DFT results

With MACE-MPA-0 (machine-learned potential), we obtain for FeRu3Zn2Si2 (I4mm) an energy of formation of -0.31 eV/atom.

With SevenNet-0 (machine-learned potential), we obtain for AgLi2N (P4/mmm) an energy of formation of -0.11 eV/atom.